Computed values

* non-crystalline SiO2 with 4.1 surface OH groups per square nanometer, pentakis(dimethylamido)tantalum adsorbed, 1.45 nm² surface unit cell: rev-vdW-DF2//r²SCAN+rVV10 (remark: not checked against measurements; one patch of a glass that a learned potential made; the slab has a lower form) energy change on adsorption of the intact molecule (negative if bound) -1.12 eV
* clean W(110) surface, TaCl5 adsorbed on a full inhibitor layer of aniline (bound by aniline → C6H6N* + ½ H2; 2.0 per nm²), 1.48 nm² surface unit cell: optB88-vdW//r²SCAN+rVV10 (remark: not checked against measurements; the inhibitors move aside, over an unknown barrier) energy change on adsorption of the intact molecule (negative if bound) -2.49 eV